Computed values

Task: estimate the r2SCAN meta-GGA result for orthorhombic Hf3CSb (space group Cmcm).
Answer: formation energy -0.79 eV per atom

Task: estimate the r2SCAN meta-GGA result for tetragonal Cu3Bi2Ca2Sr2O10 (space group I4/mmm).
Answer: formation energy -1.86 eV per atom

Q: What does r2SCAN meta-GGA give for Zr3CoAl3Ge2 (space group P-62m)?
A: The formation energy is -0.69 eV per atom.

Task: estimate the r2SCAN meta-GGA result for rhombohedral Be9Mo2Hf (space group R-3m).
Answer: formation energy -0.31 eV per atom